Ag₃SiTe₄ in I-42m, No. 121 by r²SCAN+rVV10 -> formation energy -0.05 eV per atom
LuMg₂Ir in Cmcm, No. 63 by r2SCAN meta-GGA -> formation energy -0.51 eV per atom
SrBi5O9 in P1 by r²SCAN+rVV10 -> formation energy -1.49 eV per atom
CdAlSbTe in Pmm2, No. 25 by HSE06+D3 -> formation energy -0.26 eV per atom
Mg₁₆Zr₃₂CN₁₆ in R3m, No. 160, ISPIN = 1 by r2SCAN meta-GGA -> formation energy -0.97 eV per atom
GaGeTe in R-3m, No. 166 by vdW-DF-cx -> formation energy -0.20 eV per atom
Mg2Si2As3P in C2 by HSE06 hybrid DFT -> formation energy -0.42 eV per atom
X2-Lu₂SiO₅ by HSE06 hybrid DFT -> formation energy -3.47 eV per atom